First-principles data

Compound, Case, Theory, Remark, Molecular ΔE_ads (negative for binding) [eV]
a-HfO2 with a surface OH coverage of 6.7 per nm², "MoCl5 adsorbed on a full inhibitor layer of bis(dimethylamino)dimethylsilane (bound by SiMe2(NMe2)2 + H* → SiC4H12N* + C2H7N; 1.7 per nm²), less one molecule per cell,, surface cell area 1.19 nm²", rev-vdW-DF2//r2SCAN+rVV10, not checked against measurements; its electronic state is in doubt; one patch of a glass that a learned potential made, -0.74
bare W(110) slab, "(cyclopentadienyl)trimethoxohafnium adsorbed on a full inhibitor layer of aniline (bound by aniline → C6H6N* + ½ H2; 2.7 per nm²), less one molecule per cell,, surface cell area 1.48 nm²", r2SCAN+rVV10, not checked against measurements, -1.13
clean TiN (100) facet, "(ethylcyclopentadienyl)(pyrrolyl)ruthenium adsorbed on a full inhibitor layer of acetylacetone (enol) (bound by Hacac → C5H7O2* + ½ H2; 3.4 per nm²), surface cell area 1.78 nm²", rev-vdW-DF2//r2SCAN+rVV10, not checked against measurements; its electronic state is in doubt, -0.50
a-SiO2 with a surface OH coverage of 4.1 per nm², "HfCl4 adsorbed on a full inhibitor layer of (tert-butyl)(dimethylamino)dimethylsilane (bound by SiMe2(tBu)(NMe2) + H* → SiC6H15* + C2H7N; 2.1 per nm²), surface cell area 1.45 nm²", ωB97M-V//r2SCAN+rVV10, not checked against measurements; one patch of a glass that a learned potential made; the slab has a lower form, -0.96
bare Ru(0001) slab, "Co(CO)3(NO) adsorbed on a full inhibitor layer of (dimethylamino)trimethylsilane (bound by SiMe3(NMe2) → SiC5H14N* + ½ H2; 1.9 per nm²), surface cell area 1.57 nm²", rev-vdW-DF2//r2SCAN+rVV10, not checked against measurements; it binds more strongly between the inhibitors, -0.33